Calculated properties

| compound | case | functional | remark | effective correlation energy U [eV] |
|---|---|---|---|---|
| N occupying the oxygen site in a-InGaZnO4 cooled from the melt at 270 K/ps | at an O site originally bonded to Ga at 1.82 Å, In at 2.13 Å, In at 2.18 Å | HSE06 (relaxed in HSE06) | a learned potential made the glass; not checked against measurements, and a related check on crystals missed; one site in one model | 0.53 |